* amorphous SiO2 with 4.1 OH per nm², reaction O-H* + MoCl5 → O-MoCl4* + HCl at a full inhibitor layer of (dimethylamino)trimethylsilane (bound by SiMe3(NMe2) + H* → SiC3H9* + C2H7N; 2.8 per nm²), 1.45 nm² cell: r2SCAN+rVV10 (remark: an unconfirmed saddle; one patch of a glass that a learned potential made; the slab has a lower form) Bader charge of the reacting O atom at the transition state -1.35 e, Bader charge of the reacting H atom at the transition state 0.48 e, Bader charge of the reacting Mo atom at the transition state 2.19 e, Bader charge of the reacting Cl atom at the transition state -0.45 e